According to HSE06 on r2SCAN geometries, an O atom (bonded to 4 In; 3.17 Å from the defect) at an O vacancy holding two H (charge +2; as one H on metal and a hydroxyl; the missing O was bonded to 3 In; nearest metals In at 2.0 Å, In at 2.1 Å, In at 2.3 Å, Zn at 3.4 Å and In at 3.6 Å) in a-InZnO (In:Zn = 5:1) (remark: such values missed their lab check; a learned potential made the glass) has a ¹⁷O quadrupolar coupling constant C_Q of 1.79 MHz.
According to PBEsol on rescaled r2SCAN geometries, I bound to the Ti vacancy in TiSi$_2$ (titanium disilicide) (Cmcm, No. 63) (I coordinated by 10 Si and 3 Ti, one Si atom displaced from its own site onto the Ti sublattice) (remark: not checked against measurements; the lowest interstitial has a host atom off its site, which may take a high barrier to reach; the small cell strains the interstitial, raising its energy) has a vacancy trapping energy of interstitial iodine neglecting zero-point energy (positive when trapping is favorable) of 3.68 eV and a trapping energy of interstitial iodine at the vacancy (positive if trapping is favourable, including r2SCAN zero-point energy) of 3.68 eV.
According to RPBE//r2SCAN+rVV10, 6.5 O atoms nm⁻² on initially bare Si$_{0.5}$Ge$_{0.5}$(100) with p(2×2) buckled dimers (surface unit cell of 1.23 nm²) (remark: a rebuilt layer, which a real surface needn't reach; one random arrangement of the alloy; r2SCAN+rVV10 missed its lab check on level shifts) has a vacuum potential energy step change from the unmodified surface, relative to the deep-slab potential of -0.41 eV.
According to DD-PBE0 on HSE06 geometries, the $\mathrm{Sn_{Ga}}$-$\mathrm{Li_{Zn}}$ associate in InGaZnO$_4$ (indium gallium zinc oxide) (P2/m, No. 10) (Ga and Zn ordered in rows, charge +1, spin 1/2, about C1 symmetry, nucleus: Li with 4 O at 1.91 to 2.14 Å, part of the defect, 2.14 Å from the atom with the most spin) has a ⁷Li isotropic hyperfine coupling constant of -2.60 MHz, a dipolar HFCC A$_{dip}$ of ⁷Li (A∥ = A$_{iso}$ + 2A_dip) of 2.16 MHz, a ⁷Li quadrupolar coupling constant C$_Q$ of -0.16 MHz and a Voronoi atomic spin population ρ of -0.004 electrons.
At the DFT (r2SCAN) level, antipolar orthorhombic (Pbca) HfO2 with Mg on 3.12% of the cation sites and Mo on 3.12% of the cation sites (stress-free, one quasi-random Hf30MgMoO64 cell) (remark: not checked against measurements) shows a ΔE vs. Pca2_1 of -14.8 meV per formula unit.
According to transition-state theory on rev-vdW-DF2 with r2SCAN+rVV10's prefactor, one adsorbed In atom on the bare (100) surface of TaC (remark: the same calculation in r2SCAN+rVV10 missed its lab check on barriers; only a scale, as the barrier is under 3 kT) has a single-path hopping rate in the most favourable direction at 400 °C of 4.5e+10 s⁻¹.
According to r2SCAN with HSE06 band edges, $\mathrm{Pt_{Sr}}$ in ferroelectric strontium bismuth tantalum oxide (chemical potentials referenced to the elemental phases) (remark: not checked against measurements) has a formation energy for E$_F$ in the middle of the band gap of 8.33 eV and an equilibrium charge state for a mid-gap Fermi level of 0.00 e.
At the DFT (r2SCAN) level, Mg on Si's site next to Si on C's site in 4H-SiC (P63mc) (on the quasi-cubic site of C and the quasi-cubic site of Si, net spin 1 μB at charge -1 and 0 μB at charge -2) (remark: the pair isn't bound at some charges; such values missed their lab check) shows a PL band width W(0 K) for hole capture by the -2 state of 0.35 eV.
According to r2SCAN-D4/SMD//B3LYP-D4, the aqueous cleavage of the Si-O bond of Si(OH)2-O in the ring Si(OH)2O(SiH2O)2 (a cluster model of strained SiO2) by HF2⁻ with NH4⁺ (with 3 extra water molecules treated explicitly, 1 mol L⁻¹ preassembled etchant, via an associative pathway) (remark: this method missed its lab check) has a ΔG‡ at 25 °C (maximum rise in G from the reactants or any prior minimum) of 41.2 kJ/mol and a log10 k (Eyring, per bond, k in s⁻¹, 25 °C, 1 M preassociated etchant) of 5.6.
According to r2SCAN on HSE06 geometries, $\mathrm{Nb_{Ga}}$ in wurtzite gallium mononitride (charge 0, spin 1, about C3v symmetry, nucleus: N with 4 Ga at 1.94 to 1.96 Å, 5.07 Å from the atom with the most spin, mean of 3 alike) (remark: in a test radical the isotropic part was over 25% off the all-electron value) has a ¹⁴N Fermi contact hyperfine constant of 1.46 MHz and a dipolar hyperfine coupling T of ¹⁴N (A∥ = A$_{iso}$ + 2T) of 0.11 MHz.
According to HSE06 on r2SCAN geometries, an O atom (bonded to 2 In and 1 Ga at 1.86 to 2.09 Å) in amorphous oxide with a metal composition of In:Ga:Zn = 1:2:1 (quenched sample no. 8, free of defects) (remark: such values missed their lab check; a learned potential made the glass; the sign means little, as η is near 1) has a ¹⁷O quadrupolar coupling constant C_Q of 4.96 MHz.
According to PBE0-D3(BJ)/SMD//B3LYP-D4, the aqueous cleavage of the B-O bond of B(OH)F-OSi(OH)3 (a cluster model of borosilicate glass) by F⁻ with NH4⁺ (with 3 extra water molecules treated explicitly, 1 mol L⁻¹ preassembled etchant, via an associative pathway) (remark: this method missed its lab check; in ωB97M-V/SMD it lies below a neighboring minimum, so is no barrier from that side) has a G(TS1) − G(separated reactants) for B–F formation at 25 °C of 12.3 kJ/mol and a G$_{rel}$ of the 2nd TS (H transfer, 25 °C, reference: reactants at infinite separation) of 23.9 kJ/mol.
According to HSE06 on r2SCAN geometries, GaSb (F-43m) with S on 6.25% of the Sb sites (1.1×10²¹ cm⁻³) (periodic array of neutral dopants, at the undoped r2SCAN+rVV10 lattice, no spin-orbit coupling) (remark: this method missed its lab check) has a rigid-band blue shift of the absorption edge of the undoped host at the same electron density of 0.681 eV, an electron optical mass (pristine host, rigid-band model, same carrier concentration) of 0.203 m₀ and an unscreened ħω_p (undoped host, rigid bands, same electron concentration) of 2.73 eV.
At the hybrid DFT (HSE06) level, Lu on Hf's site in monoclinic HfO2 (P21/c) (charge +1, spin 1, about C1 symmetry, nucleus: Hf with 7 O at 2.04 to 2.23 Å, 2.14 Å from the atom with the most spin) (remark: a lower, rearranged state exists; the isotropic part lacks core polarization) shows a ¹⁷⁷Hf principal hyperfine coupling constant (smallest in magnitude) of -8.92 MHz, a hafnium-177 hyperfine interaction tensor eigenvalue with the middle absolute value of -9.50 MHz and a ¹⁷⁷Hf principal hyperfine coupling constant (largest in magnitude) of -10.4 MHz.
According to DFT (r2SCAN), an O atom (bonded to 1 In and 2 Ga; 1.81 Å from the defect) at interstitial H (charge -1; as a hydroxyl; nearest metals Ga at 2.5 Å, Ga at 2.5 Å, Ga at 2.7 Å, Ga at 2.9 Å and Zn at 2.9 Å) in amorphous oxide with a metal composition of In:Ga:Zn = 1:4:1 (remark: not checked against measurements; a learned potential made the glass; metals trap two of the electrons, and in HSE06 such forms are almost never as stable as charge +1; includes a lasting rearrangement of the glass; without the cell's charged background, about 0.2 eV higher per unit of positive charge; with the core hole its sign may differ) has an O 1s binding energy shift without final-state effects, relative to the O average in the defect-free film of -0.28 eV and a defect-induced initial-state shift in the O 1s binding energy of the same atom of 0.07 eV.
At the DD-RSH-CAM level, $\mathrm{Na_{i}}$ in stibnite (antimony(III) sulfide) shows a nearest-neighbour Na–S distance, charge state +1 of 2.72 Å.
According to r2SCAN+rVV10//rev-vdW-DF2, the reaction Cu(dmap)2* → Cu(dmap)* + dmap* on Al/Cu-terminated θ-CuAl2(101) (dmap: 1-dimethylamino-2-propoxide) (remark: this method puts whole depositions too far uphill; a bond is so stretched that an adsorbate may be little more than its pieces) has a reaction energy at infinite separation of the adsorbed species of -1.61 eV.
According to ωB97M-V//ωB97X-D3(BJ), the gas-phase ligand exchange GeH2Cl2 + AlH3 → GeH3Cl + AlH2Cl has a quantum tunnelling correction factor at 100 °C from the Eckart model for the highest transition state of 1, a quantum tunnelling correction factor at 200 °C from the Eckart model for the highest transition state of 1, a quantum tunnelling correction factor at 300 °C from the Eckart model for the highest transition state of 1 and a quantum tunnelling correction factor at 400 °C from the Eckart model for the highest transition state of 1.
According to DFT (r2SCAN), Ag dissolved in MoC (molybdenum monocarbide) (P-6m2, No. 187) (Δμ$_i$ ≤ 0 and vacancy E$_f$ ≥ 0 as the only bounds on the rich limits, no limits from other compounds) (remark: not checked against measurements) has an equilibrium interstitial diffusion activation energy Q in the Mo-rich limit, measured from its lowest-energy site of 8.26 eV and an equilibrium interstitial diffusion activation energy Q in the C-rich limit, measured from its lowest-energy site of 8.69 eV.
At the optB88-vdW//rev-vdW-DF2 level, the SiH$_3$Cl* → SiH$_2$Cl* + H* step on CsCl-type RuSi(110) with Ru/Si termination and a CO precoverage of 6.2 nm⁻² (0.97 nm² surface supercell) (remark: the same calculation in rev-vdW-DF2 missed its lab check on clean surfaces' barriers; it may split as it lands) shows an activation energy from the adsorbed reactant of 0.64 eV.
According to B3LYP-D4/C-PCM with 12 explicit outer waters, [Mo(C$_2$H$_3$O$_2$)(H$_2$O)$_5$]²⁺(aq) (octahedral, quartet, ligand bound by 1 carboxyl O; ligand, in any protonation state: acetate) has an average bond distance between Mo and the carboxyl O of the ligand of 2.103 Å, a mean bond length ⟨Mo–O$_w$⟩ of 2.145 Å, a number of hydrogen bonds donated to outer-sphere water molecules of 9 and a number of solute–outer water hydrogen bonds with the solute as acceptor of 4.
At the DFT (PBEsol) level, the band of the O-H stretch of OH bonded to Hf (one mode per cell) at the reacting site after the step Hf-O-H* + AlMe3 → Hf-O-AlMe2* + CH4 (earlier: HfCl4 binds at O-H and loses Cl as HCl, then H2O replaces the grafted group's Cl with OH, releasing HCl (three times)) on alpha-cristobalite SiO$_2$ (101) surface carrying 4.9 × 10¹⁴ single silanols/cm² (1.6 nm² supercell) (remark: not checked against measurements; the product may have lower forms; rough, from few k-points) shows an infrared band strength per cell, summed over the two in-plane axes of 110 km/mol.
According to r2SCAN+rVV10 on rev-vdW-DF2 geometries, an ordered monolayer of the thiol C4H10S (R-SH → RS* + ½ H2, R = butyl) on Ti(0001) (clean surface) (packing density 4.49 molecules/nm², 1 per supercell) (remark: this kind of calculation missed its lab check; r2SCAN+rVV10's magnetism here may be an artefact; such changes were mostly too negative; without spin, though the layer may be magnetic) has a work function change upon coating of -2.21 eV.
At the LAK on r2SCAN geometries level, an O atom (bonded to 2 Ga and 1 Zn; 3.85 Å from the defect) (the lower in coupling of 2 such) at interstitial H (charge +1; as a hydroxyl; nearest metals Zn at 2.4 Å, Zn at 2.5 Å, Ga at 2.6 Å, Zn at 2.7 Å and Ga at 3.0 Å) in a-GaZnO (Ga:Zn = 2:1) (remark: such values missed their lab check; a learned potential made the glass; includes a lasting rearrangement of the glass; the sign means little, as η is near 1) shows a ¹⁷O quadrupolar coupling constant C_Q of -2.71 MHz.